- Sc8Se6Te3S3 (P2/m, #10): rev-vdW-DF2 directional harmonic mean hole mass ⟨1/mh*⟩⁻¹ 0.302 m_e, alloy formation enthalpy from the R-3m parent compounds Sc4Se3Te3 and Sc4Se3S3 21.07 meV atom⁻¹
- potassium iridium selenide (KIrSe2) (R-3m, #166): DFT-LDA (remark: doubtful) directional harmonic mean hole mass ⟨1/mh*⟩⁻¹ 0.819 m_e
- (10-10)-oriented intermetallic Mg4AuZn3 surface (R-3m, #166), film thickness 4.0 Å: hybrid DFT (HSE06) theoretical bandgap energy 0.00 eV
- (110)-oriented intermetallic Sc4FeZn3 surface (P4/mmm, #123), film thickness 4.5 Å: hybrid DFT (HSE06) theoretical bandgap energy 0.00 eV